At the HSE06 ΔSCF on r2SCAN+rVV10 geometries level, a C atom (in C2H6Ga; bonded to 3 H and Ga; one of 2 alike) of the adsorbed product of the step O-H* + GaMe3 → O-GaMe2* + CH4 on hydroxylated (-111) facet of m-HfO$_2$ bearing 2.3 terminal and 2.3 bridging OH groups plus 2.3 adsorbed H$_2$O per nm² (coverage 0.76 per nm²) (remark: not checked against measurements; the product may have lower forms) shows a core-level C 1s binding-energy shift (relative to C bonded to 3 H and Ga in gaseous GaMe3) of -0.93 eV.
At the HSE06 ΔSCF on r2SCAN+rVV10 geometries level, a C atom (in C5H14OSbSiTe; bonded to 3 H and Si; one of 3 alike) of the adsorbed product of the step O-Sb(OEt)2* + Te(SiMe3)2 → O-Sb(OEt)(Te(SiMe3))* + SiMe3(OEt) (earlier: Sb(OEt)3 binds at O-H and loses OEt as EtOH) on hydroxylated α-cristobalite SiO$_2$(101) (single silanols, 4.9 OH/nm²) (coverage 0.61 per nm²) (remark: not checked against measurements; the product may have lower forms; less sure, as electrons probably drifted into a level that the hole pulls down) shows a core-level C 1s binding-energy shift (relative to C bonded to 3 H and Si in gaseous Te(SiMe3)2) of -0.01 eV.
At the r2SCAN ΔSCF on r2SCAN+rVV10 geometries level, a C atom (bonded to H, 2 C and Ru; one of 5 alike) of intact adsorbed (2,4-dimethylpentadienyl)(ethylcyclopentadienyl)ruthenium on (2×2)-O_hcp/Ru(0001) at θ_O = 0.25 (coverage 0.99 per nm²) (remark: not checked against measurements) shows a core-level C 1s binding-energy shift (relative to C bonded to H, 2 C and Ru in gaseous Ru(EtCp)(dmpd), a mean over 5 such atoms, after adding the adsorbate-free surface's work function) of 0.43 eV, an initial-state part of the C 1s shift (relative to C bonded to H, 2 C and Ru in gaseous Ru(EtCp)(dmpd), a mean over 5 such atoms, after adding the adsorbate-free surface's work function) of 1.96 eV and a final-state (screening) part of the C 1s shift (relative to C bonded to H, 2 C and Ru in gaseous Ru(EtCp)(dmpd), a mean over 5 such atoms, after adding the adsorbate-free surface's work function) of -1.53 eV.
According to PBEsol ΔSCF on HSE06 geometries, a C atom (bonded to 4 Si at 1.80 to 1.91 Å; 1.8 Å from the defect's centre; 0.3 Å into the 4H-SiC from the interface) at a Si dangling bond (backed by three C) (charge +1; 0.6 Å into the 4H-SiC from the interface) in a stack of SiO$_2$/4H-SiC(1-100) stack (remark: atoms' shifts narrowly missed their lab check; one small model of the interface) has a core-level C 1s binding-energy shift (relative to the mean line inside the 4H-SiC without the defect) of 1.11 eV, an initial-state part of the C 1s shift (relative to the mean line inside the 4H-SiC without the defect) of 0.97 eV and a final-state (screening) part of the C 1s shift (relative to the mean line inside the 4H-SiC without the defect) of 0.14 eV.
According to PBEsol ΔSCF on r2SCAN geometries, an oxygen substitutional on carbon complexed with a silicon-on-carbon antisite ($\mathrm{O_{C}}$–$\mathrm{Si_{C}}$) in 4H-SiC (4H polytype, charge +2, on the C site with 4 Si at 1.88 to 1.90 Å and the C site with 4 Si at 1.89 Å, atom: C with 4 Si at 1.83 to 1.94 Å, 3.2 Å from the defect) (remark: such values missed their lab check) has a core-level C 1s binding-energy shift (relative to the same site in the perfect crystal) of 1.05 eV and a core-level C 1s binding-energy shift (relative to the mean over C's sites in the perfect crystal) of 1.08 eV.
According to PBEsol ΔSCF on r2SCAN+rVV10 geometries, a C atom (in C6H5CoO; bonded to H, 2 C and Co, and to Cu of the surface; one of 2 alike) of the adsorbed product of the step CoCp(CO)2 → Co(C5H5)(CO)* + CO* on adsorbate-free Cu(110) (coverage 0.93 per nm²) (remark: not checked against measurements; the product may have lower forms) has a core-level C 1s binding-energy shift (relative to C bonded to H, 2 C and Co in gaseous CoCp(CO)2, after adding the adsorbate-free surface's work function) of -1.74 eV.